Calculated properties

compound; space group; theory; remark; formation energy per atom [eV/atom]
Ca3Al3Sn2NbO14; P321; MACE-MPA-0 (machine-learned potential); -; -2.70
Sr3Al3Si2VO14; P321; PBEsol; -; -3.03
Nb3WO6; R3; HSE06; doubtful: it includes the strain energy of another functional's geometry; -2.02
CaAu4Sn; F-43m; RPA@r2SCAN; -; -0.39
CdGeTeO6; P312; r2SCAN; -; -1.49
HfAu2; I4/mmm; r2SCAN; -; -0.61
HgCd5Se3Te3; Pm; SevenNet-0 (machine-learned potential); -; -0.48
FeCo4Ni8; C2/m; SevenNet-l3i5 (machine-learned potential); -; -0.03
Rh4NiMn5; P3m1; HSE06; doubtful: it includes the strain energy of another functional's geometry; -0.08
Sc4SnBiTe2; P2/m; r2SCAN+D3(BJ)-ATM+SOC; doubtful: it includes the strain energy of another functional's geometry; -1.09
hexagonal MnFeGe; -; PBEsol; -; -0.14
TiTaFeNi; F-43m; r2SCAN; doubtful; -0.15
Hf2Zr2NbN5; R-3m; rev-vdW-DF2; doubtful: it includes the strain energy of another functional's geometry; -1.91
SnY4S7; P-3m1; HSE06; doubtful: it includes the strain energy of another functional's geometry; -1.90
YS; F-43m; r2SCAN; -; -1.85
Mn2Hg5Ga; Pbam; MS0; "not the ground state; doubtful: it includes the strain energy of another functional's geometry"; 0.05